Q: What does rev-vdW-DF2 give for SiH2I2* on Si-terminated TaSi2(10-12) precovered by N(CH3)2* at 3.9 nm⁻² (1.53 nm² cell) (remark: an adsorbed state may be short-lived; it may split as it lands)?
A: The iodine–silicon bond length in the adsorbate is 2.45 Å and the silicon–hydrogen bond length in the adsorbate is 1.49 Å.